Simulation summary

low-density a-InGaZnO$_{4}$ (ρ = 4.75 g/cm³), O atom (bonded to 2 In and 1 Zn; 3.74 Å from the defect) at an O vacancy holding one H (charge -1; as H on metal; the missing O was bonded to 1 Ga and 3 Zn; nearest metals Ga at 1.7 Å, Zn at 1.8 Å, Zn at 2.1 Å, Ga at 3.7 Å and In at 3.7 Å) | HSE06 on r²SCAN geometries (remark: such values missed their lab check; a learned potential made the glass; it may ionize in a larger cell; metals trap two of the electrons, and in HSE06 such forms are almost never as stable as charge +1) | quadrupole coupling C_Q of ¹⁷O 5.51 MHz